Simulation summary

NaRh₆B₄ (space group No. 191) by r²SCAN => magnetic moment 0.00 μB per atom